Calculated properties

Calculations on the breaking of the germanium–silicon bond of Ge(OSiH₃)(SiH₃)₂-SiH₃, a cluster mimicking SiGe covered by its native oxide, by the HF₂⁻ ion in water (associative pathway, 3 additional explicit waters, etchant concentration 1 mol/L) with B3LYP-D4/C-PCM (remark: this method missed its lab check; ωB97M-V's barriers for Ge and SiGe are far above those from measured etch rates) yield a ΔG at 25 °C from the lower to the upper of the two points defining the ωB97M-V barrier of 169.9 kJ mol⁻¹.
Calculations on gaseous GaBrI (name: bromoiodogallium) with PBE0-D3(BJ)//ωB97X-D3(BJ) (remark: not checked against measurements) yield a vertical IE of 8.52 eV, an adiabatic IP of 7.63 eV and an EA_adiab of 3.05 eV.
With r2SCAN meta-GGA, we obtain for an O atom (bonded to 1 In, 2 Ga and 1 Zn; 2.56 Å from the defect) at an O vacancy holding two H (charge 0; as two H on metals; the missing O was bonded to 2 Ga and 1 Zn; nearest metals Ga at 1.9 Å, Zn at 1.9 Å, Ga at 2.2 Å, Ga at 2.8 Å and In at 3.6 Å) in non-crystalline In–Ga–Zn oxide with [In]:[Ga]:[Zn] = 2:1:1 (remark: not checked against measurements; a learned potential made the glass; includes a lasting rearrangement of the glass; with the core hole its sign may differ) an initial-state chemical shift of the O 1s binding energy from its mean in the defect-free film of 0.08 eV and a ΔEB(O 1s, initial state) with respect to the same site in the defect-free cell of -0.28 eV.
Calculations on gaseous AlBrI⁺ (singlet, cation of: bromoiodoaluminium) with ωB97X-D3(BJ) yield a ZPE correction of 0.068 eV.
Calculations on an O atom (of a hydroxyl; neighbours Ga at 1.95 Å (which has 4 O), In at 2.31 Å (5 O), In at 2.37 Å (5 O); H at 0.983 Å; 0.98 Å from the defect) at interstitial H (charge +1; as a hydroxyl; nearest metals Ga at 2.4 Å, Ga at 2.6 Å, In at 2.7 Å, In at 2.8 Å and In at 2.8 Å) in InGaZnO₄ in the amorphous state with LAK ΔSCF on r2SCAN geometries (remark: a learned potential made the glass; without the cell's charged background, about 0.2 eV higher per unit of positive charge) yield an O 1s core-level binding energy shift relative to the O average in the defect-free film of 2.07 eV.
Calculations on HfCl4 adsorbed on a full inhibitor layer of trimethylamine (bound by NMe3 → C3H8N* + ½ H2; 3.4 per nm²), less one molecule per cell, on bare W(110) surface (1.48 nm² of surface per supercell) with optB88-vdW//r2SCAN+rVV10 (remark: not checked against measurements) yield an energy change on adsorption of the intact molecule (negative if bound) of -0.66 eV.
With ωB97M-V//r2SCAN+rVV10 with a CCSD(T) cluster correction, we obtain for the reaction SiHCl3(g) + H* → SiHCl2* + HCl(g) (exchange with a surface group; the two bonds swap partners) at a surface Si atom that is rebonded to a step on H-passivated Si(001)-(2×1) with rebonded SB step edges (slab model with a 4.73 nm² lateral cell) (remark: not checked against measurements) an Ea from the adsorbed state of 2.16 eV, a transition state energy with respect to the isolated reactants of 1.73 eV, a reverse barrier from the adsorbed products of 1.51 eV and a max(Ej − Ei) over all states i and later states j of the reaction path, including the desorbed state of 2.16 eV.
With transition-state theory with Eckart tunneling on ωB97M-V//ωB97X-D3(BJ), we obtain for the gas-phase reaction HfI4 + Si(NH2)4 → Hf(NH2)I3 + SiI(NH2)3 (second reactant: a molecular model of an amino group; surface modeled: silicon nitride) (remark: not checked against measurements; the pair has a much lower bound form, so the molecule may stay on the site instead; another of the model's groups binds in the highest saddle, which may lie too low; overstated, as the saddle lies below the reactants; the pair may be trapped as a complex) a log10 of the ratio of reaction rate to collision rate at 100 °C in the high-pressure limit of -1.1, a log10 of the ratio of reaction rate to collision rate at 200 °C in the high-pressure limit of -0.7, a log10 of the ratio of reaction rate to collision rate at 300 °C in the high-pressure limit of -1.6 and a log10 of the ratio of reaction rate to collision rate at 400 °C in the high-pressure limit of -2.3.
Calculations on gaseous H2NO (name: aminoxyl radical) with ωB97M-V without VV10//ωB97X-D3(BJ) (remark: not checked against measurements) yield a static isotropic electronic polarizability α_iso of 2.55 Å³.
Calculations on the etch step (*O)2SiF2 + H2O(g) → (*O)SiF2(OH) + *OH (H2O breaking the Si-O back bond) on amorphous SiO₂ slab with an areal density of 4.1 OH per nm² (four-coordinate silicon site, initial bond distances 1.58 and 1.58 Å to fluorine, 1.59 and 1.61 Å to oxygen, 1.45 nm² cell) with transition-state theory on RPBE//r2SCAN+rVV10 (remark: r2SCAN+rVV10 missed its lab check on barriers; one patch of a glass that a learned potential made; one site of one small amorphous model; the reference surface relaxed to a lower form; the surface is metastable, as it has a lower form) yield a base-10 logarithm of the forward rate per unoccupied site in s⁻¹, from the gas at 1 Torr, 25 °C of -14.1, a base-10 logarithm of the forward rate per unoccupied site in s⁻¹, from the gas at 1 Torr, 250 °C of -7.3 and a base-10 logarithm of the forward rate per unoccupied site in s⁻¹, from the gas at 1 Torr, 600 °C of -3.5.
Calculations on hydrogen trapped by the silicon vacancy in TiSi (No. 62) (nearest neighbors of H: 3 Ti) with r2SCAN meta-GGA yield a smallest ħω of the three localized H modes in a rigid host lattice of 88 meV, a second-lowest of the three local vibrational mode energies of H (host atoms fixed) of 106 meV and a highest vibrational mode energy ħω of H (host atoms fixed) of 162 meV.
With transition-state theory on HSE06-D3(BJ)//r2SCAN+rVV10, we obtain for H2O adsorbed on a full inhibitor layer of ethanol (bound by EtOH + OH* → C2H5O* + H2O; 5.9 per nm²) on amorphous HfO2 with 6.7 OH per nm² (1.19 nm² cell) (remark: r2SCAN+rVV10 missed its lab check on layers' densities and losses; one patch of a glass that a learned potential made; the reference surface relaxed to a lower form) an Arrhenius activation energy Ea,des for desorption of the intact molecule, T = 250 °C of 0.87 eV, a log10 k_des (k_des in s⁻¹) for desorption of the intact molecule at 150 °C of 6.1, a log10 k_des (k_des in s⁻¹) for desorption of the intact molecule at 250 °C of 8.2, a log10 k_des (k_des in s⁻¹) for desorption of the intact molecule at 350 °C of 9.5 and a log10 k_des (k_des in s⁻¹) for desorption of the intact molecule at 450 °C of 10.4.